We ran r2SCAN on hexagonal Ba3Li5N [No. 193] and found that its formation energy per atom is -0.2 eV/atom.
We ran r2SCAN on orthorhombic SnBaN2 [No. 19] (ISPIN = 1) and found that its atomic volume is 18 Å³/atom.